Within DFT-r2SCAN, Ga2NbSbO8 (space group Cm) (same cell size and shape as Al2NbSbO8) is found to have a lowest q = 0 optical phonon frequency ν_opt (minus sign if imaginary) of 99.87 cm-1, an orientationally averaged electronic relative permittivity εr,∞ of 3.905 and a long-wavelength index of refraction (isotropic average) of 1.976.